At the r2SCAN on HSE06 geometries level, the point defect Rh_Mg in rock-salt magnesium oxide (charge -1, spin 1, about Oh symmetry) shows a total net spin on magnesium atoms of 0.01 electrons, a total net spin on oxygen atoms of 0.38 electrons and a total net spin on rhodium atoms of 1.62 electrons.